DFT results

atomic Si adsorbed on Al/Cu-terminated θ-CuAl2(101) | rev-vdW-DF2 | d(Si_ads–Cu_surf), shortest: 2.42 angstrom | d(Si_ads–Al_surf), shortest: 2.55 angstrom